DFT results

With r2SCAN, we obtain for ZnCrTe₂(111) [I4̄2d] a surface energy of 0.33 J/m2.
Calculations on OsIrGeP₃(001) [Pm] with r2SCAN yield a surface energy of 1.83 J/m2.
With r2SCAN, we obtain for ZnGa₂SnN₄(101) [P4̄2m] a surface energy of 2.10 J/m2.
With r2SCAN, we obtain for Pt₂B(101̄3) [P6₃/mmc] a surface energy of 1.28 J/m2.
With r2SCAN, we obtain for CuBeSi₃As₅(102̄) [P1] (remark: may be polar) a surface energy of 0.89 J/m2.
With r2SCAN, we obtain for K₆Mg₃As₄S₁₂(210) [P4̄3m] (remark: perhaps lowered by a distortion) a surface energy of 0.13 J/m2.
With PBEsol, we obtain for ScTi₃Zn₄(100) [Im3̄m] a surface energy of 1.97 J/m2.
With r2SCAN, we obtain for Y₆Al₂C(100) [Fm3̄m] a surface energy of 1.08 J/m2.
Calculations on SrSn₂P₂(0001) [R3̄m] with r²SCAN+rVV10 yield a surface energy of 0.33 J/m2.
Calculations on La₂Si₂As₂P₃H(102) [P2₁] with r2SCAN yield a surface energy of 0.63 J/m2.
Calculations on Be₄AlAsSe₄(100) [Cmc2₁] with r2SCAN yield a surface energy of 0.42 J/m2.
With r2SCAN, we obtain for PbBiTe₄(011̄2) [P3̄m1] a surface energy of 0.33 J/m2.
With PBEsol, we obtain for Li₃Hg₅Bi(112̄1) [P6̄2m] a surface energy of 0.40 J/m2.
Calculations on TaNiOs(001) [Pnma] (spin polarisation off) with r2SCAN yield a surface energy of 2.56 J/m2.
Calculations on A7 antimony(0001) with r²SCAN+rVV10 yield a surface energy of 0.30 J/m2.
With r²SCAN+rVV10, we obtain for TlYTe₄(210) [P4/mcc] (remark: perhaps lowered by a distortion) a surface energy of 0.49 J/m2.